Simulation summary

non-crystalline HfO2 on top of a single WS2 monolayer, O atom (bonded to 1 O at 1.46 Å and 3 Hf at 2.09 to 2.29 Å; 1.5 Å from the defect's centre; 2.4 Å into the amorphous HfO2 from the interface) at an O dangling bond (backed by three Hf) (charge +1; 1.5 Å into the amorphous HfO2 from the interface) in a stack by r²SCAN ΔSCF on HSE06+D3(BJ) geometries (remark: atoms' shifts narrowly missed their lab check; one small model of the interface; the defect has rebonded away from its first site) => O 1s core-level shift (CLS) referenced to the same atom in the defect-free cell 3.21 eV